| formula | space group | system | method | remark | result |
|---|---|---|---|---|---|
| gaseous tris(dimethylamido)(isopropyl)tin (Sn(iPr)(NMe2)3) | - | Sn atom (bonded to 3 N and C), isolated molecule | PBEsol ΔSCF on r2SCAN+rVV10 geometries | its calibration, in a metal, may not carry over | Sn 3d5/2 BE (vs. E_vac, one-point calibration to experiment) 491.12 eV |
| amorphous Si3N4, surface groups: 4.3 NH2/nm² + 4.3 NH/nm² | - | reaction [C5H7O2]* + Mo(CO)6 → [C5H7O2]Mo(CO)5* + CO at a full inhibitor layer of acetylacetone (enol) (bound by Hacac + NH2* → C5H7O2* + NH3; 3.4 per nm²), less one molecule per cell,, 1.16 nm² cell | r2SCAN+rVV10 | not checked against measurements; an unconfirmed saddle; its edge-sharing tetrahedra may be unusually reactive; one patch of a glass that a learned potential made; the slab has a lower form | ΔE‡ relative to the separated reactants 0.59 eV; reaction barrier from the adsorbed state 1.24 eV |
| diamond-cubic Ge | Fd-3m | N on Ge's site, charge -1, no free-carrier scattering, 1e20 defects/cm³ | HSE06 (partly with r2SCAN force constants) + T-matrix and Boltzmann transport | the same calculation in r2SCAN missed its lab check on dopants that give free carriers; from a small supercell, whose images affect the defect strongly; the force constants are rough | κ_lat at 300 K with the defects modeled as pure mass disorder 57.4 W m⁻¹ K⁻¹; lattice thermal conductivity at 300 K with defect scattering from force-constant changes only 44.9 W m⁻¹ K⁻¹ |
| CH3CCH_ad → CH3CC_ad + H_ad on δ-Ni2Si (100) (Ni-terminated, axes b < a < c) | - | - | r2SCAN+rVV10//rev-vdW-DF2 | the same calculation in rev-vdW-DF2 missed its lab check | energy barrier for the surface reaction from the adsorbed initial state 1.04 eV; saddle-point energy with respect to the gaseous reactant -1.20 eV |
| hydrogen interstitial defect in amorphous In-Ga-Zn oxide of metal composition In:Ga:Zn = 2:2:1 | - | 168-atom sample no. 7, Fermi level at the conduction band minimum, against ½H2 | DD-PBE0 | a learned potential made the glass; not checked against measurements | defect formation energy at the lowest-energy site, q = +1 -0.61 eV; formation energy at the most stable site in charge state -1 (hydride only at charge -1) 0.33 eV |
| oxygen vacancy near the SiO2/Si(001) interface | - | 0.6 Å into the amorphous SiO2 from interface 2, at a site bonded to 2 Si | HSE06 | one site in one model; shallow levels aren't counted | defect charge stable across the Si bandgap 0.00 e |
| Mg_ad on free-standing ML 2H-WSe2 | - | - | r2SCAN+rVV10 | not checked against measurements | neutral defect formation energy (hcp magnesium reference) 1.55 eV |
| model ruthenium native oxide, disordered RuO2 on Ru(0001), OH density 3.8 per nm² | - | reaction O-H* + HfCl4 → O-HfCl3* + HCl at a full inhibitor layer of acetic acid (bound by AcOH + OH* → C2H3O2* + H2O; 3.8 per nm²), less one molecule per cell,, 1.57 nm² cell | rev-vdW-DF2//r2SCAN+rVV10 | not checked against measurements; from a constrained structure, not a true saddle; its electronic state is in doubt; one patch of a glass that a learned potential made; the reference layer relaxed to a lower form; the true top may be higher | ΔE‡ relative to the separated reactants -0.94 eV; reaction barrier from the adsorbed state 0.50 eV; increase in TS energy caused by the inhibitor, relative to the uninhibited surface, each at its best site -0.28 eV |